Calculated properties

crystal & symmetry & method & conduction-band effective mass [m₀] \\
\hline
rhombohedral CsAcSSe & No. 160 & r²SCAN & 0.59 \\
rhombohedral Mg$_3$Cd$_4$S$_5$Se$_2$ & No. 160 & PBEsol & 0.17 \\